Simulation summary

[r²SCAN-D4//ωB97X-D3(BJ)] gas-phase electron-impact dissociative ionization OsO₂F₂ + e⁻ → F⁺ + OsO₂F + 2e⁻ (remark: not checked against measurements): thermochemical threshold at 0 K = 21.09 eV
[r2SCAN meta-GGA] wurtzite Al0.75Sc0.25N with Ga on 16.7% of the cation sites, (0001) film at -3% biaxial strain, one quasi-random Al28Sc12Ga8N48 cell, lowest unconstrained path found for polarization reversal in 48 formula units (remark: not checked against measurements): ΔEsw (switching barrier) = 90.6 meV per formula unit
[DFT-LDA] parallel bilayer of H-MoTe2 midway between AbA BcB and AbA CaC stacking, -1% equibiaxial strain, bottom-up stacking notation, uppercase anions (remark: not checked against measurements): total energy minus that of the AbA BcB stacking sequence = 24.66 meV per unit cell, interlayer distance between facing atomic planes = 3.541 Å
[r2SCAN meta-GGA] amorphous Ga2O3, O atom (bonded to 3 Ga; 3.45 Å from the defect) at interstitial H (charge +1; as a hydroxyl; nearest metals Ga at 2.4 Å, Ga at 2.5 Å, Ga at 2.6 Å, Ga at 2.6 Å and Ga at 2.7 Å) (remark: such values missed their lab check; a learned potential made the glass): electric quadrupole coupling constant C_Q of the O-17 nucleus = 6.64 MHz, ηQ = 0.19
[harmonic transition-state theory on RPBE//rev-vdW-DF2] surface reaction CCH₂CHC* + O* ⟶ CCHCHC* + OH* on the Ir(211) slab: log10 of the site-normalized forward rate constant in s⁻¹ at unit coverages, 200 °C = -2.3, log10 of the site-normalized forward rate constant in s⁻¹ at unit coverages, 300 °C = 0.4, log10 of the site-normalized forward rate constant in s⁻¹ at unit coverages, 400 °C = 2.3, common logarithm of the rate constant of the back reaction in s⁻¹ per site, at 300 °C and unit coverages = 1.0
[detailed balance with unit sticking on optB88-vdW//rev-vdW-DF2] Zn* on Cu(111) (remark: the same calculation in rev-vdW-DF2 missed its lab check on binding energies): log10 k_des(200 °C) in s⁻¹ = 2.6, log10 k_des(300 °C) in s⁻¹ = 4.5, log10 k_des(400 °C) in s⁻¹ = 5.9
[r²SCAN-D4//ωB97X-D3(BJ)] gas-phase electron-impact dissociative ionization SeHF + e⁻ → H⁺ + SeF + 2e⁻ (remark: not checked against measurements): thermochemical threshold at 0 K = 16.63 eV
[rev-vdW-DF2] (110) face of bare tungsten, ordered monolayer of the alcohol C8H18O (R-OH → RO* + ½ H2, R = octyl), Γ = 3.54 molecules nm⁻², 1/cell (remark: this kind of calculation missed its lab check; such changes were mostly too negative): change in work function after coating (Δφ) = -1.91 eV
[ωB97X-D3(BJ)] gas-phase reaction Ru(C2H5)Cp(CO) + SiH3NHSiH3 → RuH(N(SiH3)2)(C2H5)Cp(CO), second reactant: a molecular model of an imide bridge; surface modeled: silicon nitride: Δ‡S at 298 K and 1 bar (singlet PES, referenced to separated reactants) = -203.9 J/(mol K), zero-point energy correction to the activation enthalpy from separated reactants (singlet pathway) = 1.2 kJ/mol
[DD-r²SCAN] m-hafnium oxide, Rh interstitial (Rhᵢ), M_tot = 1 μ_B at q = +2, M_tot = 0 μ_B at q = +1 (remark: such values missed their lab check): vertical emission energy for recombination of a conduction band electron with the defect in charge state +2 = 2.84 eV, E_abs for electron photoemission to the conduction band from q = +1 (vertical) = 4.78 eV
[r²SCAN+rVV10 on r²SCAN geometries] one extra Zn atom in amorphous SiC:H containing 42% H, EF = (E_VBM + E_CBM)/2 (remark: not checked against measurements; the glass is a bond-switching model; no lower charge was tried): minimum-energy charge state q = 0.00 e
[rev-vdW-DF2] hydroxylated α-Al₂O₃(0001) slab bearing 15.3 bridging OH per square nanometer of surface, band of the antisymmetric Si-C stretch of CH3 bonded to Si (mixed with the rock of CH3 bonded to Si; 2 modes per cell) at the reacting site after the step O-H* + SiMe3Cl → O-SiMe3* + HCl, 1.4 nm² surface cell (remark: such values missed their lab check in r2SCAN+rVV10; the product may have lower forms): intensity-weighted mean harmonic frequency = 652 cm-1